| compound | case | functional | remark | mean initial-state chemical shift in O 1s binding energy with respect to the same sites in the defect-free host [eV] |
|---|---|---|---|---|
| amorphous InGaZnO4 | 14 O atoms (those within 4 Å of the defect) at an O vacancy (charge 0; the missing O was bonded to 1 In, 1 Ga and 1 Zn; nearest metals Ga at 1.8 Å, In at 2.1 Å, Zn at 2.4 Å, Ga at 2.8 Å and Ga at 3.2 Å) | DFT-r2SCAN | not checked against measurements; a learned potential made the glass; it may ionize in a larger cell | 0.06 |